DFT (PBEsol) run on TiCrIr6 (space group P4/mmm) (remark: without LO-TO splitting) finished: ω_max(Γ) = 258 cm^-1
PET-MAD-S 1.6+D3(BJ) (machine-learned potential) run on SnTeSe4 (space group C2/m) finished: bulk elastic modulus = 31 GPa
HSE12 run on AsOF (space group #4) finished: theoretical energy gap = 5.4 eV
BEEF-vdW run on AlIn2PAs2 (space group #164) finished: E_form = 0.0 eV atom⁻¹
N12 run on GaSCl (space group #156) (remark: doubtful: it includes the strain energy of another functional's geometry) finished: E_form = -0.9 eV atom⁻¹
MACE-MPA-0 (machine-learned potential) run on BiTiCa2O6 (space group #146) finished: second-order elastic constant C44 = 32.54 GPa, VRH Poisson's ratio = 0.323, aggregate compressional wave velocity VP = 5.325 km s⁻¹, transverse wave speed cT in a polycrystalline solid = 2.724 km s⁻¹, Debye characteristic temperature from elastic data = 378.1 K
DFT (r2SCAN) run on AlMg2SbN4 (space group #31) finished: hole eff. mass (directional harmonic avg.) = 1.429 m_e
hybrid DFT (HSE06) run on RbBrF2 (space group R-3m) (remark: doubtful: two programs disagree under PBEsol) finished: unit-cell parameter c = 18.38 Å
DFT (r2SCAN) run on CuLaOTe (space group P4/nmm) finished: V/N = 20 Å³ per atom
DFT (PBEsol) run on W5Co2Ni5 (space group C2/m) finished: E_form = 0.0 eV atom⁻¹
r2SCAN+D3(BJ) run on Sb4SSe3Te2 (space group #160) finished: cell length a = 4.090 Å, unit-cell parameter c = 58.53 Å, volumetric mass density = 5.941 g/cm³, mean nearest-neighbour distance = 2.862 Å
LAK run on ZnMg3Ge2Si2O12 (space group #1) finished: V/N = 11 Å³ per atom
rev-vdW-DF2 run on W2MoS4Te2 (space group Cm) finished: E_form = -0.7 eV atom⁻¹
rMS-RPBEl run on TiBaH4 (space group #166) finished: E_form = -0.1 eV atom⁻¹
MACE-MPA-0 (machine-learned potential) run on Pd2Fe3Rh2Ir (space group #69) finished: bulk elastic modulus = 197 GPa
WC run on Pb2ZrSnO6 (space group Pmm2) finished: E_form = -2.0 eV atom⁻¹
DFT (r2SCAN) run on Li4OBr2 (space group #139), +2% biaxial strain in the (110) plane, other dimensions held finished: theoretical direct band gap = 5.484 eV
DFT (LDA) run on AuRhMn2Sb2 (space group #115) finished: density of states within about 0.2 eV of the Fermi energy = 0.275 states/eV per atom, spin polarization P close to the Fermi level = 98.05 %, max. atomic spin moment ms = 3.660 μ_B
hybrid DFT (HSE06) run on TiBaAs2O8 (space group #12) finished: lowest photon energy hν with α ≥ 10 μm⁻¹ = 5.211 eV, R(589 nm) = 8.258 %, optical constant n at 589 nm = 1.806, k at 589 nm = 0.000, optical constant n at 193 nm = 1.868, k at 193 nm = 0.388
SevenNet-l3i5 (machine-learned potential) run on AlGa4N2As3 (space group #160) finished: lowest optical phonon frequency at Γ (imaginary shown as negative) = 40.43 cm^-1
PET-MAD-S 1.6 (machine-learned potential) run on Hg2Ba2AsSbF2 (space group #99) (remark: doubtful: the cell is unstable against strain in DFT) finished: arithmetic mean of the Voigt and Reuss shear moduli = 16.46 GPa, Hill-averaged Young's modulus = 43.32 GPa, second-order elastic constant C11 = 76.49 GPa, second-order elastic constant C12 = 20.61 GPa, second-order elastic constant C13 = 32.86 GPa, second-order elastic constant C33 = 40.41 GPa
DFT (r2SCAN) run on MgCoPt2B (space group P4/mmm), on the lattice of MgCoNi2B finished: net magnetic moment μ = 0.0 μB/atom
PET-MAD-S 1.6+D3(BJ) (machine-learned potential) run on CsClF6 (space group #148) finished: arithmetic mean of the Voigt and Reuss shear moduli = 7.16 GPa, Hill-averaged Young's modulus = 19.05 GPa, second-order elastic constant C11 = 37.00 GPa, second-order elastic constant C12 = 12.95 GPa, second-order elastic constant C13 = 6.30 GPa, second-order elastic constant C33 = 44.20 GPa
vdW-DF-cx run on ZnPt5 (space group #123) finished: V/N = 15 Å³ per atom